Calculated properties

ZnGaAlTeSe3 [P1] by r2SCAN+rVV10 => shear modulus μ 26 GPa, Young's modulus 66 GPa
YFe2Si2 [I4/mmm] by DFT (r2SCAN) => shear modulus μ 73 GPa, Young's modulus 183 GPa